Simulation summary

formula  symmetry  method  result
TlCuBrI  P3m1  GW (G0W0@HSE06)  calculated electronic band gap 1.98 eV
As2SeSBr2  Pm  DFT-LDA  calculated minimum direct band gap 1.151 eV
Ga4Al4P5As3  Pmm2  sX-LDA  calculated minimum direct band gap 1.824 eV
intermetallic PdCu2Sn4  C2/m  HSE06 hybrid DFT  density of electronic states g(E) within roughly 0.2 eV on either side of the Fermi level 0.287 states/eV per atom